At the HSE06 level, Hg substituting for Ag in Fr3Ag3Sb2 (space group R-3m) (1 in 12) (remark: doubtful) shows a ΔE<sub>sub</sub> of 0.67 eV.
At the PET-OMat-S (machine-learned potential) level, Hg incorporated on the Zn sublattice in trigonal Zr<sub>3</sub>RuZn<sub>2</sub> (space group #164) (1 of 12 replaced) shows a ΔE<sub>sub</sub> of 0.61 eV.
At the r²SCAN level, Sb incorporated on the Te sublattice (site 2 of 2) in monoclinic Ge<sub>4</sub>SeTe<sub>3</sub> (space group #8) (1 of 9 replaced) shows a ΔE<sub>sub</sub> of 0.58 eV.
At the PBEsol level, Se substituting for O in cubic antiperovskite Ca3GeO (space group Pm-3m) (1 in 8) shows a ΔE<sub>sub</sub> of 5.23 eV.
According to optB88-vdW, Au incorporated on the Sn sublattice in tetragonal RuSn<sub>2</sub> (space group #140) (1 of 16 replaced) (remark: doubtful: it includes the strain energy of another functional's geometry) has a ΔE<sub>sub</sub> of 0.48 eV.
At the PET-OMat-S (machine-learned potential) level, Pd incorporated on the Co sublattice (site 2 of 3) in orthorhombic Co<sub>3</sub>NiSi<sub>2</sub> (space group #31) (1 of 12 replaced) shows a ΔE<sub>sub</sub> of 0.16 eV.
At the r²SCAN level, Fe substituting for Al in Ta2AlC MAX phase (space group P63/mmc) (1 in 8) shows a ΔE<sub>sub</sub> of 1.23 eV.
According to LDA, As substituting for O in Li2O (space group Fm-3m) (1 in 16) (remark: doubtful: it includes the strain energy of another functional's geometry) has a ΔE<sub>sub</sub> of 8.43 eV.
At the SevenNet-l3i5 (machine-learned potential) level, N incorporated on the O sublattice (next to 1 Hf and 1 Zr) in trigonal Ba<sub>3</sub>Hf<sub>2</sub>ZrO<sub>9</sub> (space group #164) (1 of 18 replaced) shows a ΔE<sub>sub</sub> of 5.24 eV.
According to PET-OMat-S (machine-learned potential), Cd incorporated on the Ca sublattice in orthorhombic SrCaAg<sub>3</sub> (space group #63) (1 of 6 replaced) has a ΔE<sub>sub</sub> of 0.53 eV.
According to PBEsol, Pd incorporated on the Zr sublattice in tetragonal zirconium monosulfide (space group #129) (1 of 16 replaced) has a ΔE<sub>sub</sub> of 1.52 eV.
At the r²SCAN level, Zn substituting for In (next to 6 Ag and 2 In) in Sr3Ag8In3 (space group C2/m) (1 in 6) shows a ΔE<sub>sub</sub> of 0.34 eV.